Simulation summary

* Ta-doped m-HfO2 (space group P21/c), 12.5% Ta and 3.12% charge-compensating vacancies on the cation sites, zero pressure, one Hf27Ta4O64 SQS: r2SCAN+rVV10 (remark: not checked against measurements) direction-averaged optical permittivity 4.66
* monoclinic (P21/c) HfO2 where La and Sc occupy 6.25% and 6.25% of the cation sites and compensating vacancies occupy 3.12% of the O sites, zero pressure, one Hf28La2Sc2O62 SQS: DFT (PBEsol) (remark: not checked against measurements) direction-averaged optical permittivity 4.89
* polar orthorhombic (Pca21) ZrO2 with Se on 6.25% of the anion sites, relaxed lattice, Zr32O60Se4 simulation cell: DFT (r2SCAN) (remark: not checked against measurements) direction-averaged optical permittivity 5.62
* monoclinic (P21/c) ZrO2 where Y and Ge occupy 12.5% and 6.25% of the cation sites and compensating vacancies occupy 3.12% of the O sites, zero pressure, one Zr26Y4Ge2O62 SQS: DFT-LDA (remark: not checked against measurements) direction-averaged optical permittivity 5.03
* Sm-doped tetragonal (P42/nmc) HfO2 with Sm on 6.25% of cation sites and compensating vacancies on 1.56% of O sites, zero pressure, one Hf30Sm2O63 SQS: DFT (PBEsol) (remark: not checked against measurements; the tetragonal cell is distorted, and is tetragonal only on average) direction-averaged optical permittivity 5.11
* Lu-Nb co-doped m-ZrO2 (P21/c), 12.5 cat% Lu and 12.5 cat% Nb, zero pressure, one Zr24Lu4Nb4O64 SQS: DFT (r2SCAN) (remark: not checked against measurements) direction-averaged optical permittivity 4.95
* tetragonal (P42/nmc) ZrO2 with V on 12.5% of the cation sites and compensating vacancies on 3.12% of the cation sites, stress-free, one quasi-random Zr27V4O64 cell: r2SCAN+rVV10 (remark: not checked against measurements; the tetragonal cell is distorted, and is tetragonal only on average) direction-averaged optical permittivity 5.21
* Pb-doped monoclinic Hf0.5Zr0.5O2 (P21/c) with Pb on 3.12% of cation sites and charge-compensating vacancies on 1.56% of O sites, zero pressure, one Zr16Hf15PbO63 SQS: DFT (PBEsol) (remark: not checked against measurements) direction-averaged optical permittivity 5.23
* Mg-W co-doped m-Hf0.5Zr0.5O2 (P21/c), 3.12 cat% Mg and 3.12 cat% W, zero pressure, one Hf15Zr15MgWO64 SQS: DFT (PBEsol) (remark: not checked against measurements) direction-averaged optical permittivity 5.18
* Hf0.5Zr0.5O2:(Gd,Ta) in the polar Pca2₁ phase, on 12.5% and 12.5% of cation sites respectively, zero pressure, one Hf12Zr12Gd4Ta4O64 SQS: DFT (r2SCAN) (remark: not checked against measurements) direction-averaged optical permittivity 4.90
* La,Cl-codoped polar orthorhombic ZrO2 (Pca2₁) with La on 3.12% of cation sites and Cl on 1.56% of anion sites, zero pressure, one Zr31LaO63Cl SQS: r2SCAN+rVV10 (remark: not checked against measurements) direction-averaged optical permittivity 5.07
* tetragonal (P42/nmc) HfO2 co-doped with 3.12 at.% Sc and 3.12 at.% Nb (cation basis), zero pressure, one Hf30ScNbO64 SQS: DFT (PBEsol) (remark: not checked against measurements) direction-averaged optical permittivity 5.23
* tetragonal (P42/nmc) ZrO2 co-doped with Al on 6.25% and Ge on 3.12% of the cation sites, with compensating vacancies on 1.56% of the O sites, zero pressure, one Zr29Al2GeO63 SQS: r2SCAN+rVV10 (remark: not checked against measurements; the tetragonal cell is distorted, and is tetragonal only on average) direction-averaged optical permittivity 4.92
* Ga-doped monoclinic ZrO2 (P21/c) with Ga on 6.25% of cation sites and charge-compensating vacancies on 1.56% of O sites, zero pressure, one Zr30Ga2O63 SQS: r2SCAN+rVV10 (remark: not checked against measurements) direction-averaged optical permittivity 4.80
* Al-doped tetragonal (P42/nmc) ZrO2 with Al on 6.25% of cation sites and compensating vacancies on 1.56% of O sites, lattice-matched to the polar phase's (111) plane under -2% biaxial strain, own minimum-energy orientation, cation disorder from a single Zr30Al2O63 SQS: DFT (PBEsol) (remark: not checked against measurements) direction-averaged optical permittivity 5.39
* tetragonal (P42/nmc) ZrO2 co-doped with Gd on 6.25% and Sc on 6.25% of the cation sites, with compensating vacancies on 3.12% of the O sites, zero pressure, one Zr28Gd2Sc2O62 SQS: hybrid DFT (HSE06) (remark: not checked against measurements; the tetragonal cell is distorted, and is tetragonal only on average) direction-averaged optical permittivity 4.63